Formula	Space group	Theory	Result
monoclinic InGaO₃	-	PBE	lattice constant a 11.36 Å; cell parameter along the b axis 3.192 Å; length of lattice vector c 6.858 Å; D_calc 6.426 g/cm³; average distance from each atom to its closest neighbor 1.991 Å; lattice parameter β (conventional cell) 104.9 degrees
Ta₄Ni₂B	Fd-3m	PBE	lattice constant a 11.78 Å